Formula & Space group & Method & Result \\
\hline
barium lanthanum tantalum oxide (Ba2LaTaO6) & P2_1/c & r2SCAN & energy separation between the two highest valence bands 0.00 eV \\
Cs2TiO3 & Cmcm & r2SCAN & energy separation between the two highest valence bands 0.03 eV \\
Cr5B2As & I4/mcm & r2SCAN & mean atoms-in-molecules (AIM) basin volume for Cr 10.2 Å^3; mean atoms-in-molecules (AIM) basin volume for B 9.6 Å^3; mean atoms-in-molecules (AIM) basin volume for As 17.6 Å^3 \\
Y5Ru2Sn & I4/mcm & r2SCAN & net magnetic moment μ 0.09 Bohr magnetons per atom \\
intermetallic Nb2RuAl3 & P6_3/mmc & r2SCAN & electric field gradient (EFG) Vzz at niobium nuclei 1.37 ×10²¹ V/m²; quadrupole asymmetry parameter for niobium 0.00; magnitude of e²qQ/h at the Nb site 10.6 MHz; highest zero-field quadrupole resonance frequency of the Nb nuclei 1.76 MHz; electric field gradient (EFG) Vzz at ruthenium nuclei 0.64 ×10²¹ V/m²; quadrupole asymmetry parameter for ruthenium 0.00 \\
gadolinium aluminum vanadium sulfide (Gd3AlVS7) & P6_3 & r2SCAN & shear modulus 38.8 GPa; elastic modulus 97.2 GPa; ν 0.25; calculated density 5.11 g/cc; bulk modulus 65.2 GPa; Ranganathan–Ostoja-Starzewski anisotropy index 0.14 \\
rubidium thallium silver bromide (RbTl2AgBr4) & Cmcm & r2SCAN+rVV10 & mean atoms-in-molecules (AIM) basin volume for Rb 29.8 Å^3; mean atoms-in-molecules (AIM) basin volume for Tl 31.9 Å^3; mean atoms-in-molecules (AIM) basin volume for Ag 23.8 Å^3; mean atoms-in-molecules (AIM) basin volume for Br 40.2 Å^3 \\
RbLiCoO3 & Cmcm & r2SCAN+U & energy above the convex hull 100 meV per atom; calculated density 4.43 g/cc \\
yttrium manganese gallium germanide (YMn6GaGe5) & P-6m2 & r2SCAN & average partial charge on yttrium by Bader partitioning 1.64 e; average partial charge on manganese by Bader partitioning 0.31 e; average partial charge on gallium by Bader partitioning -0.09 e; average partial charge on germanium by Bader partitioning -0.68 e \\
cerium vanadium chloride (CeVCl6) & C2/m & r2SCAN+U+rVV10 & volume per atom 26.2 Å³ per atom \\
intermetallic MgTiRuIr & F-43m & r2SCAN & shear modulus 91.3 GPa; elastic modulus 238 GPa; ν 0.30; calculated density 10.4 g/cc; bulk modulus 198 GPa; Ranganathan–Ostoja-Starzewski anisotropy index 0.00 \\
intermetallic YMgPt4 & F-43m & r2SCAN & N(EF) with SOC 0.46 per eV per atom; cohesion energy calculated with SO coupling 5.35 eV atom⁻¹ \\
Cd4TeSeS2 & I-42m & r2SCAN+rVV10 & C11 66.4 GPa; C12 49.4 GPa; C13 49.1 GPa; C33 64.3 GPa; C44 20.8 GPa; C66 22.7 GPa \\
Y3PdIn3Ge2 & P-62m & r2SCAN & magnitude of e²qQ/h at the Ge site 50.6 MHz; highest zero-field quadrupole resonance frequency of the Ge nuclei 8.44 MHz \\
Pb3Mg3(TeO6)(PO4)2 & P321 & r2SCAN & in-plane (ab) electron effective mass 0.56 m0; me* along c 0.51 m0 \\
yttrium hafnium tin nitride (Y2Hf2Sn2N) & I4/mmm & r2SCAN & N(EF) with SOC 0.70 per eV per atom \\
Sc4NBrCl4 & C2/m & r2SCAN & volume per atom 20.0 Å³ per atom \\
Ti6C5O & C2/m & r2SCAN & colour parameter L* 69; CIELAB a* (+ red, − green) -1; color parameter b* -5; chroma C* 5 \\
C24H30Fe4O14 & P-1 & r2SCAN+rVV10 & nearest-neighbour H–C distance 1.09 Å; nearest-neighbour C–O distance 1.24 Å; nearest-neighbour Fe–O distance 1.96 Å \\
titanium tin selenide (TiSnSe2) & P-6m2 & r2SCAN & nearest-neighbour Ti–Se distance 2.56 Å; nearest-neighbour Sn–Se distance 2.93 Å \\
intermetallic CaAg2Al & Pnma & r2SCAN & abs. cross section per particle volume (small sphere in water, 400–700 nm) 20 μm²/μm³; abs. cross section per particle volume (small sphere in water, 700–1350 nm) 4.1 μm²/μm³ \\
tetragonal tungsten bronze Sr3Nb5O15 & - & r2SCAN & mean atoms-in-molecules (AIM) basin volume for Sr 17.1 Å^3; mean atoms-in-molecules (AIM) basin volume for Nb 9.1 Å^3; mean atoms-in-molecules (AIM) basin volume for O 14.0 Å^3 \\
silver cadmium manganese bromide (Ag2CdMnBr6) & R3 & r2SCAN+U+rVV10 & energy above the convex hull 43 meV per atom; calculated density 5.41 g/cc \\
barium lutetium molybdenum oxide (Ba6Lu2Mo3O18) & R-3m & r2SCAN shifted to the HSE06 gap & ordinary index no at 589 nm (E ⊥ c) 2.29; refractive index nc at 589 nm 2.23 \\